Computed values

With r²SCAN, we obtain for LaY3V4O16 in C222, no. 21 an avg. Bader vol. (La) of 17.2 Å³, an avg. Bader vol. (Y) of 12.2 Å³, an avg. Bader vol. (V) of 7.5 Å³ and an avg. Bader vol. (O) of 15.4 Å³.

Calculations on LiCu(SO4)F in C2/c with r²SCAN+U yield an enthalpy of formation of -1.8 eV atom⁻¹.

With r²SCAN, we obtain for Sr2Cu3ZnAs4 in P-4m2, no. 115 an absolute value of eQV_zz/h at the zinc nucleus of 1.17 MHz and a highest Zn NQR frequency of 0.352 MHz.

Calculations on NiCrTeO6 in P-31c, no. 163 with r²SCAN+U yield a principal component of the electric field gradient at the nickel site of -0.18 ×10²¹ V/m², a Ni-site field-gradient asymmetry parameter of 0.00, an absolute value of eQV_zz/h at the nickel nucleus of 0.720 MHz, a highest Ni NQR frequency of 0.360 MHz, a principal component of the electric field gradient at the chromium site of 9.54 ×10²¹ V/m² and a Cr-site field-gradient asymmetry parameter of 0.00.

With r²SCAN, we obtain for Hf3Ga in Cmcm, no. 63 a principal component of the electric field gradient at the gallium site of 9.32 ×10²¹ V/m², a Ga-site field-gradient asymmetry parameter of 0.10, an absolute value of eQV_zz/h at the gallium nucleus of 38.5 MHz and a highest Ga NQR frequency of 19.3 MHz.

Calculations on NaMn(SCN)3·3H2O in P-3, no. 147 with r²SCAN+rVV10 yield a mean combined spin moment of each Mn atom and the polarization it induces of 5 μ_B.

Calculations on Ca2CuAu6 in P-3m1, no. 164 with r²SCAN yield an absolute value of eQV_zz/h at the copper nucleus of 16.4 MHz and a highest Cu NQR frequency of 8.19 MHz.

With r²SCAN, we obtain for silica in P-1, no. 2 an enthalpy of formation of -3.0 eV atom⁻¹. In experiments on SiO2 (crII), the formation enthalpy is -910.7 kJ/mol (298.15 K).

Calculations on Sr3La in P6_3/mmc, no. 194 with r²SCAN yield a nearest-neighbour spacing d(Sr–Sr) of 4.09 Å and a distance between the nearest strontium and lanthanum atoms of 4.11 Å.

Calculations on chalcopyrite MgSnP2 with r²SCAN yield a G of 29.5 GPa, an E of 76.4 GPa, a Poisson ratio of 0.30, a theoretical density of 3.40 g/cc, a modulus of hydrostatic compression of 62.7 GPa and a universal anisotropy index A^U of 0.77.

With r²SCAN+U, we obtain for NaNi2IO6 in R3, no. 146 an n-type DOS effective mass of 0.45 m_0, a conduction band effective density of states N_c at room temperature of 7.6e+18 per cm³, a separation between the lowest conduction band and the next one of the same spin of 1.38 eV, an energy separation to the opposite-spin conduction band minimum of 0.01 eV, a hole eff. mass of 15 m_0 and a hole density-of-states effective mass of 12 m_0.

Calculations on CrIr3 in P6_3/mmc, no. 194 with r²SCAN yield a computed band gap of 0.0 eV.

With r²SCAN shifted to the HSE06 gap, we obtain for MnTiVSe4 in Cm a computed energy difference ΔE (absorption onset minus band gap) of 0.16 eV, a photon energy at which the direct absorption coefficient reaches 10 μm⁻¹ of 1.08 eV, an α_dir(589 nm) of 39 per μm and an ideal solar conversion efficiency of a 0.5 micron thick PV cell without phonon-assisted absorption of 25.0 %.

With r²SCAN, we obtain for Y3Rh2PtZn3 in P-62m, no. 189 a principal component of the electric field gradient at the yttrium site of -1.89 ×10²¹ V/m², an Y-site field-gradient asymmetry parameter of 0.11, a principal component of the electric field gradient at the rhodium site of 9.62 ×10²¹ V/m², a Rh-site field-gradient asymmetry parameter of 0.00, a principal component of the electric field gradient at the zinc site of -1.43 ×10²¹ V/m² and a Zn-site field-gradient asymmetry parameter of 0.92.

Calculations on C14H10ClNO2 in Cc with r²SCAN+rVV10 yield a volume per atom of 10 Å³ per atom.

Calculations on Sr2Au6Al3 in R-3c with r²SCAN yield a strontium 4d density of states at the Fermi energy per eV per strontium atom of 0.44, a gold 5d density of states at the Fermi energy per eV per gold atom of 0.075 and an aluminum 3p density of states at the Fermi energy per eV per aluminum atom of 0.55.